Computed values

| formula | space group | system | theory | remark | result | observed |
|---|---|---|---|---|---|---|
| CdSnO₃ | R3c | - | PET-OMAD-S (machine-learned potential) | - | bulk modulus B0 160 GPa | CdSnO3 (phase not stated): bulk modulus 185 GPa |
| Mg₂LaTaSe₆ | R-3 | - | r2SCAN meta-GGA | without LO-TO splitting | highest phonon wavenumber at q = 0 (without LO–TO splitting) 242 1/cm | - |
| RhAl₃ | P6₃/mmc | - | DFT-LDA | - | density of states within about 0.2 eV of the Fermi energy 0.209 states/eV per atom | - |
| MgY₂F₈ | C2/m | under uniaxial strain of -1.5% in the [010] direction | DFT (PBEsol) | without LO-TO splitting | highest phonon wavenumber at q = 0 (without LO–TO splitting) 588 1/cm | - |
| LaMgZn₂Al₂ | P-3m1 | - | WC | - | density of states within about 0.2 eV of the Fermi energy 0.449 states/eV per atom | - |
| ZrTa₂W | P4/mmm | - | HISS | - | theoretical band gap Eg 0.00 eV | - |
| Ti₂TaMoSi₄ | Pmm2 | - | DFT (PBEsol) | - | heat of formation -0.45 eV per atom | - |
| TiTaHfRu₃ | P3m1 | - | r²SCAN+SOC | - | density of states within about 0.2 eV of the Fermi energy 0.565 states/eV per atom | - |
| Ti₆O | Cmmm | - | r2SCAN meta-GGA | - | λ 0.380; electronic mean free path ℓ at 300 K 3.554 nm | - |
| La₆MoO₁₂ | R-3 | under biaxial strain of +0.75% in the (10-10) plane | DFT (PBEsol) | - | lowest optical phonon frequency at Γ (imaginary shown as negative) 81.50 1/cm; ε∞ (isotropic average) 5.027; directionally averaged long-wavelength refractive index 2.242 | - |
| SrBiS₂Cl | C2/m | - | r2SCAN meta-GGA | - | lowest optical phonon frequency at Γ (imaginary shown as negative) 21.40 1/cm; ε∞ (isotropic average) 5.034; directionally averaged long-wavelength refractive index 2.244 | - |
| Ga₄PAs₂Sb | Amm2 | - | r²SCAN+rVV10 | - | mean atomic volume 23.3 Å3/atom | - |
| Mo2CuB2 | Immm | - | DFT (PBEsol) | - | lowest optical phonon frequency at Γ (imaginary shown as negative) 209.2 1/cm; λ 0.358; electronic mean free path ℓ at 300 K 7.118 nm | - |
| TaNbWMo | P4mm | - | r2SCAN meta-GGA | - | theoretical band gap Eg 0.00 eV | - |
| HfWS₂Te₂ | P-6m2 | - | rVV10 | - | lowest optical phonon frequency at Γ (imaginary shown as negative) 21.33 1/cm | - |
| ZnSiBi₂ | I-42d | - | DFT (PBEsol) | - | heat of formation 0.25 eV per atom | - |